Computed values

Within DFT-HSE06, Na3(CO3)2 (Pnnm) is found to have a calculated band gap of 0.0 eV. AlTaO4 (Cmmm) was studied in DFT-r2SCAN, where its elastic constant (C44) equals 155 GPa, its elastic constant (C55) equals 116 GPa and its elastic constant (C66) equals 64.2 GPa.